Computed values

| formula | space group | functional | E_form [eV/atom] |
|---|---|---|---|
| GeSi4C4Sn | #8 | r2SCAN meta-GGA | 0.2 |
| BaSr2CdSb2O | #107 | DFT (PBEsol) | -1.3 |
| TaSiSe2 | #194 | HSE06 hybrid DFT | -0.3 |
| Ag2CaSnO4 | #10 | DFT (PBEsol) | -1.4 |